Calculated properties

compound & symmetry & case & method & result \\
\hline
GdTi0.75Ga0.25O3 & Pnma & random alloy & HSE & theoretical band gap 2.23 eV \\
FeNiP & P-62m, hexagonal & - & r²SCAN & volume 11.2 Å³/atom \\